DFT results

## Cd2 Cs1 Pb1 Rb1 Se4 (Cm)
DFT (LDA) results
remark: doubtful: it includes the strain energy of another functional's geometry
energy of mixing ΔE_mix (reference states: Rb2PbCd2Se4 and Cs2PbCd2Se4, both in space group C2/m): 1.969 meV atom⁻¹